{"compound": "F on O's site in amorphous InGaZnO4 (cooled at 270 K/ps)", "system": "at an O site originally bonded to Ga at 1.84 Å, Zn at 2.05 Å, In at 2.14 Å, Zn at 2.18 Å", "method": "HSE06", "remark": "a learned potential made the glass; not checked against measurements; one site in one model", "incorporation energy of ½F₂ into the O vacancy (initial charge 0, final charge +1, Fermi energy at the CBM, negative if exothermic) [eV]": -4.36, "incorporation energy of ½F₂ into the O vacancy (initial charge +2, final charge +1, Fermi energy at the CBM, negative if exothermic) [eV]": -5.54}